Computed values

## diamond cubic silicon (Fd-3m, No. 227), substitutional vanadium impurity, charge 0, spin 1/2, about D2d symmetry, nucleus: Si with 4 Si at 2.35 to 2.36 Å, 5.98 Å from the atom with the most spin, mean of 8 alike
DD-PBE0 on HSE06 geometries results
remark: the ground state is unsure; sensitive to the k-mesh
atomic spin population (Voronoi partitioning): -0.004 electrons